Computed values

Crystal	Case	Theory	Remark	Insertion energy of the intact molecule from the gas phase to a site beside the bond in the empty glass [eV]
Si27C18O45H54 model of organosilicate glass (SiCOH) with a methyl-to-silicon ratio of 2:3	reaction Si-CH3 + HBr → Si-Br + CH4 of one molecule with one Si-CH3 bond, scission of one 1.85 Å bond chosen for its low-lying transition state, with 3 O and 1 C around the attacked silicon and 3 H and 1 Si around the leaving carbon, whose other bonds lie 110°, 111° and 112° from it	r2SCAN+rVV10	not checked against measurements; the glass is a bond-switching model	-0.35
amorphous Si4O5N2 network	reaction Si-N + HF → Si-F + H-N of one molecule with one Si-N bond, a single 1.73 Å bond taken as typical, Si under attack has 2 Si–O and 2 Si–N bonds, leaving N bridges 3 Si with angles of 131° and 131° to the attacked bond	r2SCAN on r2SCAN+rVV10 geometries	not checked against measurements; a learned potential made the glass	-0.37
amorphous phosphosilicate with a 1:8 phosphorus-to-silicon atom ratio (represented by Si32P4O74)	reaction P-O + HF → P-F + H-O of one molecule with one P-O bond, one site chosen for a low-lying TS, bond length 1.58 Å, attacked P neighbors: 4 O, leaving O neighbors: 1 P + 1 Si, P–O–Si angle: 137°	rev-vdW-DF2 on r2SCAN+rVV10 geometries	not checked against measurements; the glass is a bond-switching model	-0.66
amorphous Ta2O5 network	reaction Ta-O + NH3 → Ta-NH2 + H-O of one molecule with one Ta-O bond, attack on Ta bonded to 5 O, cleaving one 1.92 Å bond to O that bridges 2 Ta at 153°, site chosen for low product energy	r2SCAN on r2SCAN+rVV10 geometries	not checked against measurements; a learned potential made the glass; the search is unsure in glasses with a metal	-0.49
SiO2 glass with six Si atoms per OH group (represented by Si36O75H6)	reaction Si-OH + HF → Si-F + H2O of one molecule with one Si-OH bond, scissile bond 1.62 Å, one site picked for a low-lying TS, Si reaction center bound to 4 O, departing O bound to 1 H and 1 Si at 118° from the scissile bond	r2SCAN on r2SCAN+rVV10 geometries	not checked against measurements; the glass is a bond-switching model	-0.48
amorphous Na2Si2O5	reaction Si-O + H2O → Si-OH + H-O of one molecule with one Si-O bond, at one 1.63 Å bond picked as typical, with the attacked Si bonded to 4 O, and the leaving O to 2 Si and 1 Na at angles of 117° and 122° to the bond	PBE0-D3(BJ) on r2SCAN+rVV10 geometries	not checked against measurements; a learned potential made the glass; other bonds change too; the search is unsure in glasses with a metal	-0.89
hydrogenated amorphous silicon nitride (a-SiN:H, 20 at.% H, Si44N62H26 supercell)	reaction Si-H + H2 → Si-H + H2 of one molecule with one Si-H bond, one representative bond, length 1.45 Å, reacting Si center with 1 H and 3 N neighbors, departing H with 1 Si	r2SCAN on r2SCAN+rVV10 geometries	not checked against measurements; the glass is a bond-switching model	0.63
Si28B6P4O75 model of BPSG with three B and two P for every 14 Si	reaction P-O + NH3 → P-NH2 + H-O of one molecule with one P-O bond, one representative 1.56 Å P–O bond in a 151° P–O–Si linkage, with 4 O ligands on the attacked P and 1 P and 1 Si on the leaving O	PBE0-D3(BJ) on r2SCAN+rVV10 geometries	not checked against measurements; the glass is a bond-switching model	-0.31
amorphous HfO2	reaction Hf-O + H2 → Hf-H + H-O of one molecule with one Hf-O bond, at one 1.91 Å bond picked for a low product, with the attacked Hf bonded to 6 O, and the leaving O to 2 Hf at an angle of 140° to the bond	r2SCAN on r2SCAN+rVV10 geometries	not checked against measurements; a learned potential made the glass; other bonds change too; the search is unsure in glasses with a metal	0.96
carbon-doped oxide (SiCOH) with one CH3 per Si (amorphous Si22C22O33H66 model)	reaction Si-O + H2 → Si-H + H-O of one molecule with one Si-O bond, attack on Si bonded to 3 O and 1 C, cleaving one typical 1.63 Å bond to O that bridges 2 Si at 148°	rev-vdW-DF2 on r2SCAN+rVV10 geometries	not checked against measurements; the glass is a bond-switching model	0.03
amorphous Y2Si2O7 network	reaction Si-O + H2O → Si-OH + H-O of one molecule with one Si-O bond, one site chosen for a low-lying TS, bond length 1.57 Å, attacked Si neighbors: 4 O, leaving O neighbors: 1 Si + 1 Y, Si–O–Y angle: 139°	r2SCAN on r2SCAN+rVV10 geometries	not checked against measurements; a learned potential made the glass; other bonds change too; the search is unsure in glasses with a metal; includes a lasting rearrangement of the glass	-0.87
silicon oxycarbide (amorphous, 9 at% C, 0 at% H, model formula Si42C10O64)	reaction Si-O + HCl → Si-Cl + H-O of one molecule with one Si-O bond, single site chosen for low product energy, bond length: 1.68 Å, attacked Si coordination: 3 O + 1 C, leaving O coordination: 2 Si, bond angle at that O: 125°	rev-vdW-DF2 on r2SCAN+rVV10 geometries	not checked against measurements; the glass is a bond-switching model	-0.47
fluorosilicate glass (SiOF) with 7 atomic percent fluorine (model composition Si36F8O68)	reaction Si-O + HF → Si-F + H-O of one molecule with one Si-O bond, one 1.62 Å Si-O bond singled out for a low TS, attacked Si center bearing 1 F and 3 O, outgoing O attached to 2 Si with its other bond 122° from the one that breaks	r2SCAN+rVV10	not checked against measurements; the glass is a bond-switching model	-0.44
amorphous SiBCN with 8% H (modelled as Si28B24N54C8H10)	reaction Si-N + H2 → Si-H + H-N of one molecule with one Si-N bond, at one 1.97 Å bond picked for a low transition state, with the attacked Si bonded to 4 N, and the leaving N to 1 B and 3 Si at angles of 82°, 106° and 126° to the bond	rev-vdW-DF2 on r2SCAN+rVV10 geometries	not checked against measurements; the glass is a bond-switching model; this glass's gap and easiest reactions may be those of defects	-0.13
amorphous SiOCN (hydrogen content 11 at.%, cell composition Si40O40N18C10H14)	reaction Si-N + NH3 → Si-NH2 + H-N of one molecule with one Si-N bond, at one 1.75 Å bond picked for a low transition state and for a low product, with the attacked Si bonded to 2 O and 2 N, and the leaving N to 3 Si at angles of 125° and 126° to the bond	r2SCAN+rVV10	not checked against measurements; the glass is a bond-switching model	-0.66
amorphous Zr2Al2O7 network	reaction Zr-O + H2O → Zr-OH + H-O of one molecule with one Zr-O bond, one representative bond, d(Zr–O) = 2.06 Å, forming ∠Zr–O–Zr = 111° and 121°, attacked Zr bound to 8 O, leaving O to 3 Zr	PBE0-D3(BJ) on r2SCAN+rVV10 geometries	not checked against measurements; a learned potential made the glass; other bonds change too; the search is unsure in glasses with a metal	0.66